HSE06 hybrid DFT predicts that CaSn(PO4)2 [C2/m] has a theoretical smallest direct gap of 5.68 eV, a theoretical band-gap energy (incl. SOC) of 5.50 eV and a theoretical SOC-corrected minimum direct gap of 5.68 eV. r2SCAN+rVV10 predicts that Na2TlScBr6 [R3] has a theoretical smallest direct gap of 3.21 eV and a theoretical band-gap energy (incl. SOC) of 3.06 eV.